Calculated properties

The band of the bend of OH bonded to Hf and Si (the higher in wavenumber of 2 such; one mode per cell) at the reacting site after the step Ta-O-H* + HfCl4 → Ta-O-HfCl3* + HCl (earlier: TaCl5 binds at O-H and loses Cl as HCl, then H2O replaces the grafted group's Cl with OH, releasing HCl (four times)) on hydroxylated (101) face of α-cristobalite SiO₂ with 4.9 OH nm⁻² present as single silanols (1.6 nm² cell) was studied in rev-vdW-DF2 (remark: such values missed their lab check in r2SCAN+rVV10; the product may have lower forms), where its harmonic wavenumber equals 1037 cm-1.